{"formula": "Si vacancy near the Al2O3/Si(001) interface", "case": "4.6 Å into the Si from interface 2, the lower (001) face of Si against Al2O3, at a site bonded to 4 Si", "xc": "hybrid DFT (HSE06)", "remark": "one site in one model", "net spin magnetic moment in charge state -3 [Bohr magnetons]": 1, "d(Si–Si), shortest across the vacancy in the -3 charge state [Å]": 2.60, "largest Hirshfeld-projected spin on any one atom, an Si atom, charge state -3 [Bohr magnetons]": 0.10}
{"formula": "interstitial O near the interface of amorphous ZrO2 on amorphous SiO2", "case": "0.8 Å into the amorphous ZrO2 from interface 1, bonded to 2 O at charge +2, bonded to 3 Zr at charge -2", "xc": "hybrid DFT (HSE06)", "remark": "one site in one model; its depth differs with its charge", "net spin magnetic moment in charge state +2 [Bohr magnetons]": 0.00, "O–O bond length, the shortest bond of the O atom, in charge state +2 [Å]": 1.408, "IAO atomic charge of O for the defect in charge state +2 [e]": 0.00}
{"formula": "O vacancy near the interface of orthorhombic HfO2(100) on amorphous SiO2", "case": "5.7 Å into the amorphous SiO2 from interface 1, at a site bonded to 2 Si", "xc": "hybrid DFT (HSE06)", "remark": "one site in one model", "net spin magnetic moment in charge state 0 [Bohr magnetons]": 0.00, "d(Si–Si), shortest across the vacancy in the 0 charge state [Å]": 2.38}
{"formula": "one F atom on free-standing graphene with a divacancy whose 4 rim atoms are replaced by N", "case": "at the transition state for passing through", "xc": "r2SCAN+rVV10", "net magnetic moment [Bohr magnetons]": 1}
{"formula": "substitutional P at the Cl site in a freestanding β-ZrNCl monolayer", "xc": "hybrid DFT (HSE06)", "remark": "such sites, shapes and spins missed their lab check", "total spin magnetisation (q = -2) [Bohr magnetons]": 0.0, "distance from P to the nearest Zr atom, charge state q = -2 [Å]": 2.57, "Bader (QTAIM) charge of the P atom, q = -2 [e]": -1.29}
{"formula": "interstitial H defect near the a-SiO2/β-Ga2O3 interface with (-201) orientation", "case": "5.9 Å into the amorphous SiO2 from interface 2, bonded to 1 O at charge +1, bonded to 1 Si at charge -1", "xc": "hybrid DFT (HSE06)", "remark": "one site in one model", "net spin magnetic moment in charge state -1 [Bohr magnetons]": 0.00, "nearest-neighbour distance of the H atom (H–Si), q = -1 [Å]": 1.458, "IAO atomic charge of H for the defect in charge state -1 [e]": -0.18}
{"formula": "oxygen vacancy with an added sulfur atom near the interface of orthorhombic Hf0.5Zr0.5O2(100) deposited on amorphous SiO2", "case": "0.3 Å into the orthorhombic Hf0.5Zr0.5O2 from interface 1", "xc": "hybrid DFT (HSE06)", "remark": "one site in one model", "net spin magnetic moment in charge state +3 [Bohr magnetons]": 1, "nearest-neighbour distance of the S atom (S–O), q = +3 [Å]": 1.650, "IAO atomic charge of S for the defect in charge state +3 [e]": 0.46, "largest Hirshfeld-projected spin on any one atom, an S atom, charge state +3 [Bohr magnetons]": 0.67}
{"formula": "H_i near the a-HfO2/a-Al2O3 interface", "case": "2.7 Å into the amorphous HfO2 from interface 1, bonded to 1 O at charge +1, bonded to 2 Hf at charge -1", "xc": "hybrid DFT (HSE06)", "remark": "one site in one model; its depth differs with its charge", "net spin magnetic moment in charge state +1 [Bohr magnetons]": 0.00, "nearest-neighbour distance of the H atom (H–O), q = +1 [Å]": 0.973, "IAO atomic charge of H for the defect in charge state +1 [e]": 0.38}